According to PBEsol on rescaled r²SCAN geometries, cleavage fracture along a (100) sheet of F_i defects in cubic copper (Fm$\bar{3}$m, #225) (fluorine sheet concentration 3.92/nm², equivalent to 1 in every 4 primitive planar cells, neutral supercell, split at an interlayer distance of 1.79 Å) (remark: not checked against measurements) has a change in relaxed ideal work of fracture per F atom (energy at the new surface minus that in the bulk, negative if embrittling) of -3.57 eV, a change in relaxed work of separation ΔW$_{sep}$/W$_{sep}$,0 relative to the pure crystal of -61.9 % and a relaxed W$_{sep}$ (total for the two surfaces) of 1.389 J m⁻².